Simulation summary

hybrid DFT (HSE06) gives silicon in place of carbon close to where SiO2 meets the polar surfaces of the 4H polytype of SiC (0.4 Å into 4H-SiC from interface 2 (C face, (000-1), 4H-SiC/SiO2), site bonded to 4 Si) (remark: one site in one model; one charge is only metastable; this method missed its lab check) a Franck–Condon level for -1 → 0 above the valence band top of 4H-SiC of 2.25 eV, a structural relaxation energy after vertical charging, q = -1 to q = 0 of 2.44 eV and a total mass-weighted displacement, 0/-1 of 4.9 amu^½ Å.